Computed values

compound & space group & case & theory & remark & result \\
\hline
MgBrAt & C2/m & atomically thin sheet, 1 layer & optPBE-vdW & doubtful & hole effective mass mh* harmonically averaged over directions 0.424 m_e \\
MgIn₈ & I4/mmm & (001) slab, 4.9 Å film & r²SCAN+SOC & - & N(E) within ~0.2 eV of EF 0.627 states/eV per atom \\
Zn₂SeTe & I4̄2d & - & PET-OMat-S (machine-learned potential) & - & compression modulus 48 GPa \\
Sc₂Nb₂Fe₂Si₃Ge & Cm & - & DFT (PBEsol) & - & N(E) within ~0.4 eV of EF 0.763 states/eV per atom; mixing energy relative to ScNbFeSi₂ and ScNbFeGe₂ in the C2/m structure 30.38 meV per atom \\
ZnPbTi4N2 & P-6m2 & O substituting for N, 12.5% O & rVV10 & - & N(E) within ~0.4 eV of EF 0.643 states/eV per atom \\
Sc₃PdGa₅ & P6̄2m & lead-on-gallium substitution (12-fold site), 6.67% Pb & DFT (PBEsol) & - & N(E) within ~0.4 eV of EF 0.334 states/eV per atom \\
BiF3 & P-3c1 & - & HISS & - & calculated band gap Eg 7.52 eV \\
Ti₅NbAl₆ & Immm & (001) slab, 17.8 Å film & hybrid DFT (HSE06) & - & N(E) within ~0.2 eV of EF 0.493 states/eV per atom \\